compound & space group & case & theory & electron affinity χ [eV] \\
\hline
CdGaSbSe & R3m & (11-20) surface plane, top layer CdGaSbSe, then CdGaSbSe, from the bulk band edges & r2SCAN+rVV10 & 4.38 \\